| crystal | case | theory | remark | result |
|---|---|---|---|---|
| clean Si(100)-p(2×2) with buckled dimers | N atom (in C3H8N; bonded to 2 C, and to Si of the surface) of the adsorbed product of the step Hf(NEtMe)4 → Hf(NEtMe)3* + NEtMe*, surface concentration Γ = 0.85 nm⁻² | PBEsol ΔSCF on r2SCAN+rVV10 geometries | its lab check passed, but had no case like this; the product may have lower forms | N 1s core-level binding energy (CLBE, from the surface's pre-adsorption vacuum level, aligned to one measured peak) 403.11 eV |
| β-Si3N4(0001) surface with 6.0 NH2 and 6.0 NH groups per nm² | surface N atom (bonded to H and Si, and to Si of the adsorbate; accepting an H bond from N, donating an H bond to N; level with the adsorbate-free surface's top heavy atom) beside the adsorbed product of the step N-SiH(NMe2)2* + NH3 → N-SiH(NH2)(NMe2)* + HNMe2 (earlier: SiH(NMe2)3 binds at N-H and loses NMe2 as HNMe2), surface concentration Γ = 0.67 nm⁻² | HSE06 ΔSCF on r2SCAN+rVV10 geometries | its lab check passed, but had no case like this; the product may have lower forms | N 1s core-level binding energy (CLBE, from the surface's pre-adsorption vacuum level, aligned to one measured peak) 401.17 eV; N 1s CLS relative to the substrate component 0.73 eV |
| low-cristobalite SiO2 (101) facet terminated by single silanols at 4.9/nm² | N atom (in NH2; bonded to 2 H, and to O of the surface; accepting an H bond from O, donating an H bond to O) of reacted NH (turned into NH2 (with H from the slab, on O)), surface concentration Γ = 0.61 nm⁻² | PBEsol ΔSCF on r2SCAN+rVV10 geometries | its lab check passed, but had no case like this; other products may be lower | N 1s core-level binding energy (CLBE, from the surface's pre-adsorption vacuum level, aligned to one measured peak) 406.80 eV |
| O(2×1)/Mo(110) with threefold-hollow adsorption at θ_O = 0.5 | N atom (bonded to H and 2 C, and to Mo of the surface; donating an H bond to O) of intact adsorbed HNMe2, surface concentration Γ = 0.89 nm⁻² | RPBE ΔSCF on r2SCAN+rVV10 geometries | its lab check passed, but had no case like this | N 1s binding energy (referenced to the Fermi level, calibrated to one measured line) 399.98 eV |
| Ir(111)-(2×2) with 0.25 ML of O in fcc sites | N atom (bonded to N, and to Ir of the surface) of intact adsorbed N2, surface concentration Γ = 0.98 nm⁻² | r2SCAN ΔSCF on r2SCAN+rVV10 geometries | - | N 1s binding energy (referenced to the Fermi level, calibrated to one measured line) 400.61 eV |
| (111) surface of TiN with a full NH overlayer where the next nitrogen layer would lie | N atom (in C6H18HfN3; bonded to 2 C and Hf; accepting an H bond from N; one of 3 alike) of the adsorbed product of the step N-H* + Hf(NMe2)4 → N-Hf(NMe2)3* + HNMe2, surface concentration Γ = 1.08 nm⁻² | RPBE ΔSCF on r2SCAN+rVV10 geometries | its lab check passed, but had no case like this; an idealized termination; the product may have lower forms; the hole is probably overscreened in this small cell | N 1s binding energy (referenced to the Fermi level, calibrated to one measured line) 397.94 eV; N 1s CLS relative to the substrate component 0.73 eV |
| bare m-HfO2(001) surface | N atom (bonded to 2 H and C, and to Hf of the surface; donating an H bond to O) of intact adsorbed aniline, surface concentration Γ = 0.95 nm⁻² | HSE06 ΔSCF on r2SCAN+rVV10 geometries | its lab check passed, but had no case like this; the surface is metastable, as it has a lower form | N 1s core-level binding energy (CLBE, from the surface's pre-adsorption vacuum level, aligned to one measured peak) 405.83 eV |
| NH2/H-terminated AlN(10-10) (one NH2 on each top-layer Al, one H on each top-layer N) | N atom (in C2H7AlN; bonded to 2 H and Al; accepting 2 H bonds from N, donating an H bond to N) of the adsorbed product of the step N-AlEt2* + NH3 → N-AlEt(NH2)* + C2H6 (earlier: AlEt3 monomer binds at N-H and loses Et as C2H6), surface concentration Γ = 1.08 nm⁻² | HSE06 ΔSCF on r2SCAN+rVV10 geometries | its lab check passed, but had no case like this; the product may have lower forms | N 1s core-level binding energy (CLBE, from the surface's pre-adsorption vacuum level, aligned to one measured peak) 401.68 eV; N 1s CLS relative to the substrate component 0.74 eV |
| surface-hydroxylated m-ZrO2(-111) (4.5 OH_br/nm²) | N atom (in C12H33HfN4; bonded to 2 C and Hf; one of 2 alike) of reacted Hf(NEtMe)4 (turned into C12H33HfN4 (with H from the slab, on O and Zr)), surface concentration Γ = 0.75 nm⁻² | r2SCAN ΔSCF on r2SCAN+rVV10 geometries | its lab check passed, but had no case like this; other products may be lower | N 1s core-level binding energy (CLBE, from the surface's pre-adsorption vacuum level, aligned to one measured peak) 402.22 eV |
| hydroxyl-terminated wurtzite ZnO(0001) with bridging OH at a surface density of 5.6 nm⁻² | N atom (in C6H18HfN3; bonded to 2 C and Hf, and to Zn of the surface; one of 2 alike) of the adsorbed product of the step O-H* + Hf(NMe2)4 → O-Hf(NMe2)3* + HNMe2, surface concentration Γ = 0.92 nm⁻² | r2SCAN ΔSCF on r2SCAN+rVV10 geometries | its lab check passed, but had no case like this; the slab has an unscreened polarization field; the slab's own field lowers the top's lines by roughly 0.2 eV against the substrate's; the product may have lower forms | N 1s core-level binding energy (CLBE, from the surface's pre-adsorption vacuum level, aligned to one measured peak) 400.91 eV |
| NH2/H-terminated GaN(10-10) (one NH2 on each top-layer Ga, one H on each top-layer N) | surface N atom (bonded to H and Ga, and to Si of the adsorbate; accepting an H bond from N, donating an H bond to N; 0.1 Å above the adsorbate-free surface's top heavy atom) beside the adsorbed product of the step N-H* + SiMe3(NMe2) → N-SiMe3* + HNMe2, surface concentration Γ = 1.01 nm⁻² | HSE06 ΔSCF on r2SCAN+rVV10 geometries | its lab check passed, but had no case like this; the product may have lower forms | N 1s core-level binding energy (CLBE, from the surface's pre-adsorption vacuum level, aligned to one measured peak) 401.36 eV; N 1s CLS relative to the substrate component 0.18 eV |
| non-crystalline InGaZnO4 carrying 6.9 OH per nm² of surface | N atom (in C6H17N2OZr; bonded to 2 C and Zr, and to Ga of the surface) of the adsorbed product of the step O-Zr(NEtMe)3* + H2O → O-Zr(NEtMe)2(OH)* + HNEtMe (earlier: Zr(NEtMe)4 binds at O-H and loses NEtMe as HNEtMe), surface concentration Γ = 0.86 nm⁻² | HSE06 ΔSCF on r2SCAN+rVV10 geometries | its lab check passed, but had no case like this; one small patch, and a learned potential made the glass; the surface is metastable, as it has a lower form; the product may have lower forms | N 1s core-level binding energy (CLBE, from the surface's pre-adsorption vacuum level, aligned to one measured peak) 403.64 eV |
| bare, unpassivated (110) NiAl | N atom (bonded to 2 C and Al, and to Al of the surface; one of 2 alike) of intact adsorbed Al(NMe2)3, surface concentration Γ = 1.08 nm⁻² | RPBE ΔSCF on r2SCAN+rVV10 geometries | its lab check passed, but had no case like this | N 1s binding energy (referenced to the Fermi level, calibrated to one measured line) 398.52 eV |
| bare Ru(0001) slab | N atom (bonded to 2 C and Ta; one of 2 alike) of intact adsorbed Ta(NMe2)5, surface concentration Γ = 0.99 nm⁻² | r2SCAN ΔSCF on r2SCAN+rVV10 geometries | its lab check passed, but had no case like this; at best metastable, as a reacted form is lower; the hole is probably overscreened in this small cell; a charge-transfer final state, so the main line may lie higher | N 1s binding energy (referenced to the Fermi level, calibrated to one measured line) 397.78 eV |
| TiN(111)/orthorhombic Hf0.5Zr0.5O2/TiN(111) stack with 5.6 additional O atoms per nm² | mean line of the regular N atoms inside the electrode in a stack | PBEsol ΔSCF on r2SCAN geometries | one small model of the interface; the oxide has a head-to-head domain wall | N 1s binding energy relative to the Fermi level, calibrated to one measured line 397.24 eV |